First-principles data

1. Pt-Co-Ni compound Pt3Co3Ni4 (P3m1): DFT-PBEsol magnetization M 0.85 μB/atom
2. strontium calcium cobalt oxide (SrCaCo4O4) (I422): r2SCAN+rVV10 near-Fermi-level density of states (DOS, window half-width ≈ 0.2 eV) 0.509 states/eV per atom, degree of spin polarisation around EF -93.01 %, largest atomic spin magnetic moment 1.851 μ_B
3. SrPbGe2O6 (Fm-3m): DFT-PBEsol Hill shear modulus 118.8 GPa, E_VRH 292.3 GPa, elastic stiffness constant C11 297.7 GPa, elastic stiffness constant C12 121.8 GPa, elastic stiffness constant C44 145.3 GPa, Voigt-Reuss-Hill Poisson ratio ν_VRH 0.230
4. magnesium bismuth oxide (MgBi2O6) (P-421m): MACE-MPA-0 (machine-learned potential) (remark: without LO-TO splitting) top zone-centre optical mode 586 cm^-1